formula  symmetry  system  method  calculated bandgap energy [eV]
hafnium tin oxide HfSnO4  #65  (100) facet, 13.7 Å slab  HSE06@PBE  2.98